Computed values

| formula | method | remark | valence-band offset (Bi2Se3 minus MoSeS) [eV] |
|---|---|---|---|
| monolayer MoSeS stacked on monolayer Bi2Se3 | r2SCAN+rVV10 with HSE06 band edges | this method failed a lab check: barrier for holes | 0.029 |